First-principles data

When H2O2-mediated oxidation of the silicon model compound SiH(SiH3)F–H at the Si–H bond in aqueous solution (1 M etchant, +3 explicit H2O, multi-step oxidation) is calculated with PBE0-D3(BJ)/SMD//B3LYP-D4 (remark: this method missed its lab check), the G_rel of the reactant complex (RC) at 25 °C, with the infinitely separated reactants set to zero is 25.3 kJ mol⁻¹, the free energy of the adduct intermediate relative to the isolated reactants at 25 °C is 43.4 kJ mol⁻¹, the free energy of the second transition state (H–O bond forming, Si–H and O–O bonds breaking, hydrogen transfer) with respect to the isolated reactants at 25 °C is 90.4 kJ mol⁻¹ and the relative free energy of the product complex (PC) at 25 °C, with the sum of the isolated reactants set to zero is -421.8 kJ mol⁻¹.

When an O atom (bonded to 2 In and 1 Ga; 3.16 Å from the defect) at an O vacancy (charge 0; the missing O was bonded to 2 In, 1 Ga and 1 Zn; nearest metals Zn at 1.7 Å, Ga at 1.7 Å, In at 2.4 Å, In at 2.4 Å and Ga at 3.3 Å) in amorphous In-Ga-Zn oxide (In:Ga:Zn = 4:1:1) is calculated with r²SCAN (remark: such values missed their lab check; a learned potential made the glass), the ¹⁷O NMR quadrupolar coupling parameter C_Q is 5.24 MHz and the quadrupolar asymmetry parameter ηQ is 0.09.

We ran HISS on an O vacancy near the SiO2/Si0.75Ge0.25(110) interface, Si0.75Ge0.25 coherently strained to Si (a-SiO2, distance to interface 1: 0.3 Å, site coordination: 2 Si, EF = E_VBM(Si0.75Ge0.25), reference: O2 molecule) (remark: one site in one model; not checked against measurements) and found that its defect formation energy in charge state 0 is 4.81 eV.

We ran r2SCAN+rVV10//rev-vdW-DF2 on SiH2I adsorbed on Si-terminated IrSi(011) (axes b < a < c) precovered with 2.5 CH2CHCH2 per nm² (1.57 nm² cell) (remark: the same calculation in rev-vdW-DF2 missed its lab check on clean surfaces; an adsorbed state may be short-lived) and found that its coverage-induced change in adsorption energy from the clean surface (positive if weaker) is 0.14 eV.